First-principles data

* GeIn2S2Te2 (Imm2), on the lattice of GeSb2S2Te2: r2SCAN DOS near E_F (about ±0.2 eV) 0.265 states/eV per atom
* NbAlCoNi (Pmmm): PBEsol DOS near E_F (about ±0.2 eV) 0.776 states/eV per atom, mean Fermi velocity ⟨v_F⟩ 3.414 10⁵ m/s
* NbSnS4, 2D sheet: PBE DOS near E_F (about ±0.2 eV) 0.447 states/eV per atom
* WCu (R-3m): PBE DOS near E_F (about ±0.2 eV) 0.617 states/eV per atom, mean Fermi velocity ⟨v_F⟩ 5.744 10⁵ m/s